Calculated properties

Task: estimate the HSE06 on r2SCAN geometries result for an O atom (bonded to 1 Ga and 2 Zn; 3.05 Å from the defect) at interstitial H (charge +1; as a hydroxyl; nearest metals Zn at 2.3 Å, Zn at 2.6 Å, Zn at 2.6 Å, Zn at 2.7 Å and Ga at 2.8 Å) in non-crystalline InGaZnO4 (remark: such values missed their lab check; a learned potential made the glass).
Answer: quadrupole coupling C_Q of ¹⁷O 5.05 MHz